- cubic Y4Si3 in I-43d: r²SCAN zz component of the Y electric-field-gradient tensor in its principal axis system -1.45 ×10²¹ V/m², η of the EFG at Y 0.00, zz component of the Si electric-field-gradient tensor in its principal axis system 2.42 ×10²¹ V/m², η of the EFG at Si 0.00
- monoclinic C13H10N2O in P2_1: r²SCAN+rVV10 zz component of the O electric-field-gradient tensor in its principal axis system 13.7 ×10²¹ V/m², η of the EFG at O 0.57, abs(CQ) for O 8.50 MHz, position of the highest-frequency peak in the oxygen NQR spectrum 2.41 MHz
- orthorhombic Cs2CoS2 in Ibam: r²SCAN+rVV10 zz component of the Cs electric-field-gradient tensor in its principal axis system -5.99 ×10²¹ V/m², η of the EFG at Cs 0.23, abs(CQ) for Cs 0.497 MHz, position of the highest-frequency peak in the cesium NQR spectrum 0.106 MHz, zz component of the Co electric-field-gradient tensor in its principal axis system -2.47 ×10²¹ V/m², η of the EFG at Co 0.45
- hexagonal Sc3IrGa3Ge2 in P-62m: r²SCAN zz component of the Sc electric-field-gradient tensor in its principal axis system 1.48 ×10²¹ V/m², η of the EFG at Sc 0.69, abs(CQ) for Sc 7.87 MHz, position of the highest-frequency peak in the scandium NQR spectrum 1.60 MHz, zz component of the Ga electric-field-gradient tensor in its principal axis system -9.35 ×10²¹ V/m², η of the EFG at Ga 0.42
- tetragonal Sr2CrO3Br in P4/nmm: r²SCAN+U+rVV10 zz component of the Cr electric-field-gradient tensor in its principal axis system 6.10 ×10²¹ V/m², η of the EFG at Cr 0.00, abs(CQ) for Cr 22.1 MHz, position of the highest-frequency peak in the chromium NQR spectrum 11.1 MHz, zz component of the Br electric-field-gradient tensor in its principal axis system 4.39 ×10²¹ V/m², η of the EFG at Br 0.00
- rhombohedral Cd2InPaO6 in R3: r²SCAN zz component of the In electric-field-gradient tensor in its principal axis system 1.18 ×10²¹ V/m², η of the EFG at In 0.00, abs(CQ) for In 22.0 MHz, position of the highest-frequency peak in the indium NQR spectrum 3.66 MHz, zz component of the Pa electric-field-gradient tensor in its principal axis system 2.02 ×10²¹ V/m², η of the EFG at Pa 0.00
- cubic BaSrMgTaO6 in F-43m: r²SCAN zz component of the Ba electric-field-gradient tensor in its principal axis system 0.00 ×10²¹ V/m², zz component of the Sr electric-field-gradient tensor in its principal axis system 0.00 ×10²¹ V/m², zz component of the Mg electric-field-gradient tensor in its principal axis system 0.00 ×10²¹ V/m², zz component of the Ta electric-field-gradient tensor in its principal axis system 0.00 ×10²¹ V/m², zz component of the O electric-field-gradient tensor in its principal axis system -2.50 ×10²¹ V/m², η of the EFG at O 0.81
- CsRbSb2Se4 in C2: r²SCAN+rVV10 zz component of the Cs electric-field-gradient tensor in its principal axis system 7.22 ×10²¹ V/m², η of the EFG at Cs 0.05, abs(CQ) for Cs 0.599 MHz, position of the highest-frequency peak in the cesium NQR spectrum 0.128 MHz, zz component of the Rb electric-field-gradient tensor in its principal axis system 3.14 ×10²¹ V/m², η of the EFG at Rb 0.05
- orthorhombic CaAg4Ge2 in Cmmm: r²SCAN zz component of the Ca electric-field-gradient tensor in its principal axis system 0.62 ×10²¹ V/m², η of the EFG at Ca 0.19, abs(CQ) for Ca 0.613 MHz, position of the highest-frequency peak in the calcium NQR spectrum 0.131 MHz, zz component of the Ge electric-field-gradient tensor in its principal axis system 5.92 ×10²¹ V/m², η of the EFG at Ge 0.01
- trigonal Cu2PdTe6 in P-31m: r²SCAN+rVV10 zz component of the Cu electric-field-gradient tensor in its principal axis system 0.43 ×10²¹ V/m², η of the EFG at Cu 0.00, abs(CQ) for Cu 2.27 MHz, position of the highest-frequency peak in the copper NQR spectrum 1.14 MHz, zz component of the Pd electric-field-gradient tensor in its principal axis system 1.58 ×10²¹ V/m², η of the EFG at Pd 0.00
- tetragonal ZrRu2Zn in P4/mmm: r²SCAN zz component of the Zr electric-field-gradient tensor in its principal axis system 0.34 ×10²¹ V/m², η of the EFG at Zr 0.00, abs(CQ) for Zr 1.43 MHz, position of the highest-frequency peak in the zirconium NQR spectrum 0.428 MHz, zz component of the Ru electric-field-gradient tensor in its principal axis system -7.08 ×10²¹ V/m², η of the EFG at Ru 0.30
- orthorhombic LiZn(CO3)(OH) in Pmn2_1: r²SCAN zz component of the Li electric-field-gradient tensor in its principal axis system -0.049 ×10²¹ V/m², η of the EFG at Li 0.78, abs(CQ) for Li 0.047 MHz, position of the highest-frequency peak in the lithium NQR spectrum 0.026 MHz, zz component of the Zn electric-field-gradient tensor in its principal axis system 3.19 ×10²¹ V/m², η of the EFG at Zn 0.49
- orthorhombic Sr2InSbTe5 in Cmc2_1: r²SCAN+rVV10 zz component of the In electric-field-gradient tensor in its principal axis system 6.27 ×10²¹ V/m², η of the EFG at In 0.76, abs(CQ) for In 117 MHz, position of the highest-frequency peak in the indium NQR spectrum 18.5 MHz, zz component of the Sb electric-field-gradient tensor in its principal axis system -7.78 ×10²¹ V/m², η of the EFG at Sb 0.07
- hexagonal Ni2SbTe2 in P6_3/mmc: r²SCAN+rVV10 zz component of the Ni electric-field-gradient tensor in its principal axis system -0.54 ×10²¹ V/m², η of the EFG at Ni 0.00, abs(CQ) for Ni 2.11 MHz, position of the highest-frequency peak in the nickel NQR spectrum 1.05 MHz, zz component of the Sb electric-field-gradient tensor in its principal axis system 17.6 ×10²¹ V/m², η of the EFG at Sb 0.00
- trigonal SrInAlF6 in P312: r²SCAN zz component of the Sr electric-field-gradient tensor in its principal axis system 10.4 ×10²¹ V/m², η of the EFG at Sr 0.00, abs(CQ) for Sr 76.9 MHz, position of the highest-frequency peak in the strontium NQR spectrum 12.8 MHz, zz component of the In electric-field-gradient tensor in its principal axis system -0.67 ×10²¹ V/m², η of the EFG at In 0.00
- Ba6RhAs2Cl3 in C2/m: r²SCAN+rVV10 zz component of the Rh electric-field-gradient tensor in its principal axis system 0.53 ×10²¹ V/m², η of the EFG at Rh 0.58, zz component of the As electric-field-gradient tensor in its principal axis system 4.05 ×10²¹ V/m², η of the EFG at As 0.01, abs(CQ) for As 30.5 MHz, position of the highest-frequency peak in the arsenic NQR spectrum 15.2 MHz
- monoclinic ordered Ba0.5Ca0.5Sb2 in Pm: r²SCAN+rVV10 zz component of the Ba electric-field-gradient tensor in its principal axis system -2.55 ×10²¹ V/m², η of the EFG at Ba 0.71, abs(CQ) for Ba 14.5 MHz, position of the highest-frequency peak in the barium NQR spectrum 7.85 MHz, zz component of the Ca electric-field-gradient tensor in its principal axis system 0.98 ×10²¹ V/m², η of the EFG at Ca 0.57
- monoclinic C6H5CuN4O2S in P2_1/c: r²SCAN+rVV10 zz component of the Cu electric-field-gradient tensor in its principal axis system -5.65 ×10²¹ V/m², η of the EFG at Cu 0.47, abs(CQ) for Cu 30.1 MHz, position of the highest-frequency peak in the copper NQR spectrum 15.6 MHz, zz component of the S electric-field-gradient tensor in its principal axis system 21.1 ×10²¹ V/m², η of the EFG at S 0.23
- hexagonal Ti6RhAl2 in P-62m: r²SCAN zz component of the Rh electric-field-gradient tensor in its principal axis system 14.3 ×10²¹ V/m², η of the EFG at Rh 0.08, zz component of the Al electric-field-gradient tensor in its principal axis system 3.07 ×10²¹ V/m², η of the EFG at Al 0.04, abs(CQ) for Al 10.9 MHz, position of the highest-frequency peak in the aluminum NQR spectrum 3.27 MHz
- orthorhombic CaAg10Zn2 in Fmmm: r²SCAN zz component of the Zn electric-field-gradient tensor in its principal axis system -3.00 ×10²¹ V/m², η of the EFG at Zn 0.82, abs(CQ) for Zn 8.86 MHz, position of the highest-frequency peak in the zinc NQR spectrum 2.41 MHz
- cubic Sm2Ru3Sn5 in I-43m: r²SCAN zz component of the Ru electric-field-gradient tensor in its principal axis system 6.45 ×10²¹ V/m², η of the EFG at Ru 0.68, abs(CQ) for Ru 71.8 MHz, position of the highest-frequency peak in the ruthenium NQR spectrum 20.0 MHz
- Cu2AgZn2 in P4/mbm: r²SCAN zz component of the Zn electric-field-gradient tensor in its principal axis system 4.00 ×10²¹ V/m², η of the EFG at Zn 0.17, abs(CQ) for Zn 11.8 MHz, position of the highest-frequency peak in the zinc NQR spectrum 3.52 MHz
- EuLu2O4 in Pnma: r²SCAN zz component of the Eu electric-field-gradient tensor in its principal axis system -5.05 ×10²¹ V/m², η of the EFG at Eu 0.79, abs(CQ) for Eu 110 MHz, position of the highest-frequency peak in the europium NQR spectrum 30.2 MHz
- tetragonal TiPdCd in P4/nmm: r²SCAN zz component of the Ti electric-field-gradient tensor in its principal axis system 2.71 ×10²¹ V/m², η of the EFG at Ti 0.00, abs(CQ) for Ti 16.2 MHz, position of the highest-frequency peak in the titanium NQR spectrum 3.47 MHz, zz component of the Pd electric-field-gradient tensor in its principal axis system -6.26 ×10²¹ V/m², η of the EFG at Pd 0.00